surface reaction CH<sub>3</sub>CH<sub>2</sub>CH<sub>2</sub>(ads) → CH<sub>3</sub>CHCH<sub>2</sub>(ads) + H(ads) on the Mo/N-terminated (001) plane of β-Mo<sub>2</sub>N by rev-vdW-DF2 => length of the breaking C-H bond in the transition state 1.57 angstrom, TS imaginary mode frequency with a frozen slab (absolute value) 886 1/cm, total net Bader charge of the adsorbed species in the TS geometry -0.56 e, zero-point energy correction to the forward activation energy -0.14 eV
clean CoSi<sub>2</sub>(111) with the surface stacking sequence Si/Co/Si, N atom (bonded to H, C and Si, and to Si of the surface) of intact adsorbed SiH2(NHtBu)2, adsorbate coverage of 0.91 per nm² by r²SCAN on r²SCAN+rVV10 geometries (remark: at best metastable, as a reacted form is lower) => N Bader charge (ground state) -1.58 e, net Bader charge of the core-ionized nitrogen atom, core-hole charge included -1.41 e, Bader electrons gained by the adsorbate upon core-hole creation (overestimates the charge transfer) 0.41
solid W(iPr-guan)(C3H7N)Cl3 (C3H7N has SMILES CC(C)[N-2]), molecular crystal, SG P-1, 2 f.u./primitive cell, disordered structure treated as ordered by r²SCAN-D4//rev-vdW-DF2 (remark: the same calculation in rev-vdW-DF2 missed its lab check on differences between like compounds) => ΔE<sub>sub</sub> (static, no vibrations) 127.1 kJ mol⁻¹, Δ<sub>sub</sub>H at 298 K (approximated by static Δ<sub>sub</sub>E − 2RT) 122.1 kJ mol⁻¹, D4 vdW part of the vibrationless sublimation energy 72.8 kJ mol⁻¹
orthorhombic HfO<sub>2</sub> (hafnium oxide) (No. 29), interstitial Cr atom (Cr<sub>i</sub>), most stable configuration on the diffusion path by DFT-r2SCAN (remark: not checked against measurements) => relaxation volume in charge state +3 with the Fermi level at the valence band maximum 19.5 Å³, relaxation volume (charge state +3, electron reservoir at the CBM) 24.9 Å³
the aqueous oxidation of the Si-H bond of Si(SiH3)3-H (a cluster model of silicon) by H2O2 with HF, 3 further explicit waters, etchant at 1 mol/L, its parts already together, one-step oxidation by ωB97M-V/C-PCM//B3LYP-D4 (remark: this method missed its lab check; the change with temperature is unreliable; B3LYP-D4 and ωB97M-V disagree, so the saddle may be misplaced; probably too high, as this functional overestimates saddles with a long O-O bond) => log10 of the per-bond transition state theory rate in s⁻¹ at 80 °C with 1 M preformed etchant complex -13.5
gas-phase dissociation Zr(OMe)4(NH3)⁺ → Zr(OMe)4⁺ + NH3 by ωB97M-V//ωB97X-D3(BJ) (remark: not checked against measurements) => dissociation energy (T = 0 K) 1.43 eV
OH/H-terminated Si(100)-(2×1) (one of each per dimer, all OH on the same side of the dimer row), adsorbed product of the step O-H* + O-AlCl2* → (O)2AlCl* + HCl (earlier: AlCl3 monomer binds at O-H and loses Cl as HCl), adsorbate coverage of 0.85 per nm² by r²SCAN on r²SCAN+rVV10 geometries (remark: the product may have lower forms) => adsorption-induced vacuum level shift ΔE<sub>vac</sub> (relative to the surface without adsorbate) 0.34 eV
ferroelectric o-phase (Pca21) Hf<sub>0.5</sub>Zr<sub>0.5</sub>O<sub>2</sub> (001) layer between two grounded Mo (110) contacts, 8 cation planes thick, ordered alloy, bcc Mo strained to fit the film, abrupt single-domain model, polarization counted from cubic fluorite, with 1/6 O removed for each outermost cation at its top interface, polarized away from the top interface by PBEsol on r²SCAN+rVV10 geometries (remark: the same calculation in HSE06 missed its lab check) => electron Schottky barrier height with polarization pointing away from the interface 1.44 eV, n-type SBH (polarization into the interface) 1.19 eV, hole barrier Φ<sub>h</sub> at the interface with negative bound polarization charge 2.60 eV, p-type SBH (polarization into the interface) 2.85 eV
beta-Ga2O3 (C2/m), Pb on Ga's site, on the 4i site with 6 O neighbours at a mean 2.00 Å by DD-RSH-CAM => d<sub>NN</sub>(Pb–O) at q = +1 2.08 angstrom, displacement of Pb from the lattice site in charge state +1 0.04 angstrom, d<sub>NN</sub>(Pb–O) at q = -1 2.28 angstrom, displacement of Pb from the lattice site in charge state -1 0.24 angstrom
α-quartz SiO2(0001) with 9.7 geminal silanols per nm², recoil ejection of O from the surface, momentum imparted along the outward normal to O lying 1.51 Å below the uppermost atom and held to the surface by 2 O-Si bonds, 1.44 nm² surface cell at 0 K by HSE06 on r²SCAN geometries (remark: not checked against measurements) => frozen-geometry removal energy E<sub>rem</sub> of neutral O 9.33 eV
amorphous In-Ga-Zn oxide (In:Ga:Zn = 2:2:1), O atom (bonded to 1 In, 1 Ga and 1 Zn; 2.79 Å from the defect) at interstitial H (charge -1; as a hydroxyl; nearest metals Ga at 2.4 Å, In at 2.6 Å, In at 2.6 Å, In at 2.6 Å and In at 2.9 Å) by DFT-r2SCAN (remark: such values missed their lab check; a learned potential made the glass; it may ionize in a larger cell; metals trap two of the electrons, and in HSE06 such forms are almost never as stable as charge +1) => ¹⁷O C_Q 5.60 MHz, quadrupolar asymmetry 0.19
clean Ru(0001), ordered monolayer of the amine C4H11N (R-NH2 → RNH2*, R = butyl), coverage 4.54 molecules nm⁻², 2 per surface cell by rev-vdW-DF2 (remark: this kind of calculation missed its lab check) => monolayer thickness d between the uppermost atoms of the uncoated substrate and of the molecules, neglecting H 7.0 angstrom
Ni at an Al site of the [1-10] Σ9 (221) symmetric tilt grain boundary in NiAl with the CsCl structure, a single antisite in a boundary cell of area 0.74 nm² by DFT-PBEsol (remark: not checked against measurements; the cut leaves faces that lie above the crystal's plain ones) => Rice-Wang change in cleavage energy per antisite atom, negative when the antisite atom embrittles, with the atom at its minimum-energy site on either fracture surface 0.03 eV
initially clean monoclinic ZrO<sub>2</sub>(-111) with 10.5 O atoms per nm² replaced by S, reaction O(surface) + H2S(g) → S(surface) + H2O(g), A = 1.33 nm² per surface cell by HSE06//r²SCAN+rVV10 (remark: not checked against measurements; a rebuilt layer, which a real surface needn't reach) => mean reaction energy between zero coverage and this coverage 0.43 eV, mean ΔE<sub>rxn</sub> from 6.8 nm⁻² up to this coverage 0.81 eV
thermal ALD of Ni2Si on Ni-terminated δ-Ni2Si(100) (axes b < a < c) from Ni(EtCp)2, then Si3H8, doses: 10 Pa for 2 s then 100 Pa for 10 s, with 5 s purges by a mean-field microkinetic model on rev-vdW-DF2 (worse than guessing on published processes) (remark: this model missed its lab check; growth from the precursor alone may be false; the model has no sink for the precursor's carbon, so any that stays limits growth; saturation is unsure, as dense layers rebuild the surface; unlimited, CVD-like growth from an endless supply of gas, off the film's composition, with solid C favoured; may be a numerical spike) => net number of Ni atoms deposited per unit area per cycle at 300 °C 0.40 atoms/nm², net number of Si atoms deposited per unit area per cycle at 300 °C 0.80 atoms/nm²
Y,Sc-codoped polar orthorhombic (Pca2_1) Hf<sub>0.5</sub>Zr<sub>0.5</sub>O<sub>2</sub> with Y on 6.25% and Sc on 6.25% of the cation sites and compensating vacancies on 3.12% of the O sites, zero stress, single Hf<sub>14</sub>Zr<sub>14</sub>Y<sub>2</sub>Sc<sub>2</sub>O<sub>62</sub> SQS, single domain, axis 1 ∥ long axis, axis 3 ∥ P (fluorite reference) by DFT-HSE06 (remark: not checked against measurements; the polar phase is strongly distorted) => piezoelectric coefficient d<sub>31</sub> 18.9 pm/V, piezoelectric coefficient d<sub>32</sub> -9.3 pm/V, piezoelectric coefficient d<sub>15</sub> 4.6 pm/V, piezoelectric coefficient d<sub>24</sub> 12.3 pm/V
splitting of Ni(CO)<sub>4</sub>* into Ni(CO)<sub>3</sub>* + CO* on the mixed nickel/silicon-terminated NiSi(111) surface by optB88-vdW//rev-vdW-DF2 (remark: this method puts whole depositions too far uphill) => reaction energy for separately adsorbed reactants and products -0.66 eV
the aqueous cleavage of the B-O bond of B(OH)2-OPO(OH)2 (a cluster model of borophosphosilicate glass) by acid hydrolysis with H3O⁺, 3 further explicit waters, etchant at 1 mol/L, an alternative to the lowest path found, associative path by ωB97M-V/SMD//B3LYP-D4 (remark: this method missed its lab check; probably too high, as the hydronium must stay beside the bond) => maximum Gibbs energy rise from the reactants or any minimum to a later transition state at 25 °C 46.1 kJ mol⁻¹
N2H4 adsorbed on hydroxylated α-Al2O3(0001), with 15.3 bridging OH per nm², coverage 0.73 per nm², intact by rev-vdW-DF2//r²SCAN+rVV10 (remark: not checked against measurements) => adsorption energy (negative if bound) -0.66 eV
Al-doped HfO2/SiO2 on Si(001), mean line of the regular Hf atoms inside the amorphous HfO2 in a stack by PBEsol on HSE06 geometries (remark: one small model of the interface; the frozen core made Hf's shifts 21% too large in test molecules) => site-to-site standard deviation of the initial-state Hf 4f binding energy shift 0.23 eV
orthorhombic PtSi (platinum silicide) (No. 62), unsupported nanowire of diameter 0.64 nm with its axis along [100], made, 12-atom Pt<sub>6</sub>Si<sub>6</sub> repeat unit by PBEsol + non-self-consistent spin-orbit coupling on rescaled r²SCAN geometries (remark: partly reconstructed from the ideal cut) => calculated E<sub>g</sub> 0.25 eV; vs measured: undoped PtSi (B31, Pnma): band gap 0 eV (a metal, no gap)
c-indium oxide, O-Ti pair (O<sub>i</sub>–Ti<sub>In</sub>), charge 0, spin 1/2, on the In site with 6 O at a mean 2.19 Å, about C1 symmetry, nucleus: Ti with 7 O at 1.85 to 2.23 Å, part of the defect, 1.85 Å from the atom with the most spin by PBEsol on HSE06 geometries (remark: not checked against measurements; this charge is never the stable one) => ⁴⁷Ti quadrupolar coupling constant -38.4 MHz
4H-silicon carbide (No. 186), N-As pair (N<sub>C</sub>–As<sub>Si</sub>), 4H polytype, charge +1, spin 1/2, on the hexagonal site of C and the quasi-cubic site of Si, about Cs symmetry, nucleus: N with 3 Si at 1.80 to 1.81 Å, part of the defect, 2.39 Å from the atom with the most spin by DFT-HSE06 => isotropic ¹⁴N hfcc 72.9 MHz, nitrogen-14 anisotropic hyperfine parameter (A∥ − a)/2 12.3 MHz, C<sub>Q</sub>(¹⁴N) -0.92 MHz, η<sub>EFG</sub> 0.22, spin density integrated over the atom's Voronoi cell 0.245 electrons, atomic s spin population ρ<sub>s</sub> (PAW sphere) 0.026 electrons
substitutional nitrogen pair on neighboring Se sites in opposite sublayers of substrate-free monolayer WSe<sub>2</sub> (2H phase) by r²SCAN+rVV10+SOC (remark: such values missed their lab check) => (0/-1) charge transition level above the VBM 0.75 eV, (0/-1) charge transition level below the CBM 0.66 eV, Fermi-level position of the 0/-1 charge-state transition, with the vacuum level as zero -4.34 eV, (-1/-2) charge transition level above the VBM 1.24 eV, (-1/-2) charge transition level below the CBM 0.17 eV, Fermi-level position of the -1/-2 charge-state transition, with the vacuum level as zero -3.85 eV
amorphous In-Ga-Zn oxide (In:Ga:Zn = 1:1:2), O atom (bonded to 1 In, 1 Ga and 1 Zn at 1.83 to 2.11 Å), defect-free, quenched sample 3 by r²SCAN with semicore states (remark: such values missed their lab check; a learned potential made the glass) => ¹⁷O C_Q -2.36 MHz
two-atom system of uncharged S and La in free space, lowest electronic state found, unrestricted calculation by scalar-relativistic r²SCAN => excess of α over β electrons at an interatomic distance of 0.25 Å 3, excess of α over β electrons at an interatomic distance of 0.35 Å 1, excess of α over β electrons at an interatomic distance of 0.4 Å 1, excess of α over β electrons at an interatomic distance of 0.45 Å 1, excess of α over β electrons at an interatomic distance of 0.5 Å 1, excess of α over β electrons at an interatomic distance of 0.6 Å 1
ZnF<sub>2</sub>* → ZnF* + F* on Rh(111) by optB88-vdW//rev-vdW-DF2 (remark: this method puts whole depositions too far uphill) => reaction energy for separately adsorbed reactants and products -0.02 eV
oxygen vacancy near the a-Al<sub>2</sub>O<sub>3</sub>/a-InGa<sub>3</sub>Zn<sub>2</sub>O<sub>8</sub> interface, site with 1 Ga and 2 Zn neighbors in amorphous InGa<sub>3</sub>Zn<sub>2</sub>O<sub>8</sub>, 1.6 Å away from interface 2, electron chemical potential at the a-InGa<sub>3</sub>Zn<sub>2</sub>O<sub>8</sub> VBM, with respect to O<sub>2</sub> molecules by DFT-r2SCAN (remark: one site in one model; not checked against measurements) => formation energy (q = 0) 3.72 eV
gaseous Mo(NCMe), name: (acetonitrile)molybdenum by binary-encounter-Bethe (BEB) theory on Hartree-Fock orbitals with an ωB97M-V threshold (remark: not checked against measurements; Hartree-Fock's electronic state may differ from DFT's) => electron-impact ionization rate constant (Maxwellian EEDF, T<sub>e</sub> = 2 eV) 9.8e-16 m³/s, electron-impact ionization rate constant (Maxwellian EEDF, T<sub>e</sub> = 3 eV) 5.3e-15 m³/s, electron-impact ionization rate constant (Maxwellian EEDF, T<sub>e</sub> = 5 eV) 2.5e-14 m³/s, electron-impact ionization rate constant (Maxwellian EEDF, T<sub>e</sub> = 10 eV) 1e-13 m³/s
step NbI<sub>2</sub>* + H* → NbI* + HI* on NbSi<sub>2</sub>(10-12) with Si termination by rev-vdW-DF2 (remark: this method puts whole depositions too far uphill; the surface itself rearranges) => reaction energy for separately adsorbed reactants and products 1.93 eV
Si0.5Ge0.5(100)-(2×1), with one Cl on each dimer atom, etch step Cl2(g) → Cl (held as an anion, near the surface but with no covalent bond to it) + Cl (on the site's own Si and its neighbour Ge), with the surface's Si-Ge (the named bond) parted (the first reaction of Cl2 near the Si-Ge dimer bond of (*Ge)(*GeCl)(*Si)SiCl), 1.22 nm² cell by r²SCAN+rVV10 (remark: not checked against measurements; one random arrangement of the alloy) => E<sub>ads</sub> of the reactant prior to reaction (more negative = stronger binding) -0.21 eV, ΔE<sub>rxn</sub> (separated reactants → product) -0.29 eV
the gas-phase ligand exchange Ni(EtCp)2 + AlH3 → NiH(EtCp) + AlH2(EtCp) by transition-state theory with Eckart tunneling on ωB97M-V//ωB97X-D3(BJ) (remark: not checked against measurements; in ωB97M-V at 300 °C it's limited by the products' separation, so only an upper bound; overstated, as the saddle lies below the reactants) => log10 of the per-collision reaction probability at 100 °C in the high-pressure limit -8.6, log10 of the per-collision reaction probability at 200 °C in the high-pressure limit -6.2, log10 of the per-collision reaction probability at 300 °C in the high-pressure limit -4.9, log10 of the per-collision reaction probability at 400 °C in the high-pressure limit -4.5